InScF6 in P312, trigonal | r2SCAN+rVV10 | density 3.54 g/cm³ | energy above competing phases 144 meV/atom | cohesive energy 4.93 eV/atom
Ga4Ni3Co2 in P-31m, trigonal | r²SCAN | volume 12 Å³/atom
alpha-cadmium chromate (1 1 2) surface, non-spin-polarized | r2SCAN+rVV10 | ionization energy 7.7 eV
AuCaLi (1 1 0) surface in F-43m, cubic | r²SCAN | work function 2.9 eV
Pt2Ba2H in P-6m2, hexagonal | r²SCAN | net moment 0.0 μB/atom
solid solution of 15 mol% GaP in GaAs, Ge-doped at a level of 10^19.2 cm⁻³, grown under hydrogen (10^−1.5 bar, 725 °C, anion share 0) and thermally annealed at 375 °C | VASP (PBEsol with hybrid band edges) | log10 of the holes per cm³ 18.12 | log10 of the solubility per cm³ 19.72 | supersaturation -0.107 eV
H in Mo containing 150 ppm Sc at 95 °C | PBE | migration barrier 0.119 eV | trap's binding energy 0.265 eV
NiDySb2 in P4/nmm, tetragonal | r²SCAN | density 8.75 g/cm³ | energy above competing phases 62 meV/atom | states at Fermi level 0.55 per eV per atom
ZrNi2Sb (1 1 0) surface in Fm-3m, cubic, non-spin-polarized | PBE | work function 4.1 eV
HfO2: monoclinic HfO2 with 2 Al and 2 H added, and 2 Hf and 1 O removed, in charge state +2, structure eabda3 | Our DFT code (PBEsol) | energy from the start -0.53 eV
BeSrS2 in I-42d, tetragonal | r²SCAN | bulk modulus 60 GPa
EuSiF in R-3m | r²SCAN | energy of formation -2.3 eV/atom